Calculated properties

* GeSb2Se2Te2, sheet, +2.4% biaxial strain in its plane: HSEsol (remark: doubtful) electron affinity 4.2 eV
* WTe2, sheet, -0.8% uniaxial strain in its plane, at right angles to a shortest lattice vector: DFT (PBE) electron affinity 3.7 eV
* ordered Zr0.5Ti0.5PCl, 2D slab: r2SCAN meta-GGA (remark: doubtful) electron affinity 4.8 eV
* HfSSe, 2D slab: DFT (PBE) electron affinity 5.0 eV
* HSnPSe3, 2D slab: HSEsol electron affinity 3.8 eV
* CdCl2 (cadmium(II) chloride), 2D slab, +1.6% biaxial strain in its plane: LAK electron affinity 4.0 eV
* TlI, sheet: r2SCAN+rVV10 electron affinity 2.3 eV
* PbCl2 (lead dichloride), 2D slab, on the lattice of PbBr2: HSE06@PBE electron affinity 4.1 eV
* GaCl3 (gallium(III) chloride), 2D slab: DFT-LDA electron affinity 4.5 eV
* ordered Sn0.5Ge0.5O, 2D slab, -1.2% uniaxial strain along a shortest lattice vector: DFT (PBEsol) electron affinity 2.6 eV
* PtS2 (platinum(IV) sulfide), 2D slab: DFT (PBE) electron affinity 4.6 eV
* ordered GaSe0.5S0.5, 2D slab: r2SCAN+D3(BJ) (remark: doubtful) electron affinity 3.7 eV
* ordered CdS0.5Se0.5, 2D slab: DFT (PBE) (remark: doubtful) electron affinity 4.5 eV
* SrBiSe2F, 2D slab, on the lattice of SrBiS2F: DFT-LDA electron affinity 4.5 eV
* PdSeO3 (palladium(II) selenite), 2D slab, +1.5% biaxial strain in its plane: r2SCAN meta-GGA electron affinity 4.1 eV
* InS (indium(II) sulfide), 2D slab: DFT (PBEsol) electron affinity 3.7 eV
* GaNbO2Se2, 2D slab: HSE06@PBE (remark: doubtful) electron affinity 4.2 eV
* Zn2NBr, 2D slab, -2% biaxial strain in its plane: PBEsol+SOC (remark: doubtful) electron affinity 3.6 eV
* ordered Sn0.5Ge0.5S0.5Se0.5, 2D slab, +1% biaxial strain in its plane: LAK (remark: doubtful) electron affinity 3.4 eV
* BiInSe3, 2D slab, +2.4% uniaxial strain in its plane, at right angles to a shortest lattice vector: HSE06@PBE electron affinity 4.9 eV
* GeSb2Te4 (GST-124), 2D slab: r2SCAN meta-GGA (remark: doubtful) electron affinity 4.6 eV
* BiSbSe2Te, 2D slab: r2SCAN meta-GGA electron affinity 4.7 eV
* GeSe (germanium monoselenide), 2D slab: HSEsol (remark: doubtful) electron affinity 3.2 eV
* Sn3V2O8, sheet, +2.4% biaxial strain in its plane: revPBE electron affinity 3.0 eV